## Cu3Ti-type Cu3Sn, (100) slab, 6.4 Å slab
DFT (PBEsol) results
surface energy per unit area: 1.1 J/m²

## hcp Ni (P6_3/mmc, no. 194), (0001) slab, 12.1 Å slab
DFT-LDA results
surface energy per unit area: 2.4 J/m²
experiment: Ni (Fm-3m): mean surface energy 2.28 J/m² (solid-vapor surface)

## ZrGa2-type TiAl2, (100) slab, 9.8 Å slab
DFT (PBE) results
surface energy per unit area: 1.7 J/m²

## α-GeTe, (11-20) slab, 10.4 Å slab
PET-MAD-S 1.6 (machine-learned potential) results
surface energy per unit area: 0.4 J/m²

## ordered Mg0.5Zn0.5Te (P3m1, no. 156), (11-20) slab, 13.4 Å slab
DFT (PBE) results
surface energy per unit area: 0.2 J/m²

## Heusler MnCo2Si (Fm-3m, no. 225), (110) slab, 3.9 Å slab
DFT (PBEsol) results
surface energy per unit area: 2.5 J/m²

## SbAs (R3m), (11-20) surface, 18.3 Å film
r2SCAN+D4 results
remark: doubtful: it includes the strain energy of another functional's geometry
surface energy per unit area: 0.7 J/m²

## ordered Sc0.6Al0.4N (I4/mmm, no. 139), (110) slab, 6.5 Å slab
PET-MAD-S 1.6+D3(BJ) (machine-learned potential) results
surface energy per unit area: 1.6 J/m²

## hexagonal La2O3 (P-3m1, no. 164), (0001) slab, 6.0 Å slab
DFT (PBEsol) results
surface energy per unit area: 0.8 J/m²

## ordered Hf0.75Zr0.25N (Imm2, no. 44), (100) slab, 4.7 Å slab
r2SCAN meta-GGA results
remark: doubtful: it includes the strain energy of another functional's geometry
surface energy per unit area: 2.8 J/m²

## MgSiO3 (C2/m, no. 12), (001) slab, 11.1 Å slab
rigid-ion Morse (force field) results
surface energy per unit area: 1.6 J/m²

## Ti2VMoN2 (Imm2), (100) surface, 6.0 Å film
PET-OMAD-S (machine-learned potential) results
surface energy per unit area: 2.1 J/m²

## Ca2AgZn (Amm2, no. 38), (010) slab, 4.0 Å slab
PET-MAD-S 1.6 (machine-learned potential) results
surface energy per unit area: 0.7 J/m²

## CSi3 (R3m, no. 160), (11-20) slab, 6.6 Å slab
PET-MAD-S 1.6 (machine-learned potential) results
surface energy per unit area: 1.1 J/m²

## delta-WN, (11-20) slab, 8.6 Å slab
PET-MAD-S 1.6 (machine-learned potential) results
surface energy per unit area: 1.9 J/m²

## CuPt-ordered In2AsSb (R3m), (11-20) surface, 4.5 Å film
r2SCAN+D3(BJ) results
remark: doubtful: it includes the strain energy of another functional's geometry
surface energy per unit area: 0.5 J/m²

## cubic Mg2Ge, (311) slab, 9.6 Å slab
r2SCAN meta-GGA results
surface energy per unit area: 1.3 J/m²

## rock-salt InP, (001) slab, 8.2 Å slab
DFT (PBE) results
surface energy per unit area: 0.4 J/m²
experiment: InP (F-43m): surface energy 0.86 J/m² ((110) face, fracture surface energy)

## ordered Ta0.5Nb0.5Al3 (C2/m, no. 12), (010) slab, 9.6 Å slab
DFT-LDA results
remark: doubtful: it includes the strain energy of another functional's geometry
surface energy per unit area: 2.3 J/m²

## L11 PtCu (R-3m), (11-20) surface, 6.8 Å film
MACE-MPA-0 (machine-learned potential) results
surface energy per unit area: 1.8 J/m²

## PdZnAl4 (R-3m, no. 166), (11-20) slab, 6.2 Å slab
DFT (PBEsol) results
surface energy per unit area: 1.3 J/m²

## CoNi2Si6 (Immm, no. 71), (100) slab, 3.8 Å slab
r2SCAN+rVV10 results
surface energy per unit area: 1.8 J/m²

## Hf3C2N (I4/mmm), (001) surface, 13.7 Å film
PET-MAD-S 1.6 (machine-learned potential) results
surface energy per unit area: 1.9 J/m²

## ZnSnN2 (R3m, no. 160), (11-20) slab, 6.8 Å slab
PET-OMat-S (machine-learned potential) results
surface energy per unit area: 1.2 J/m²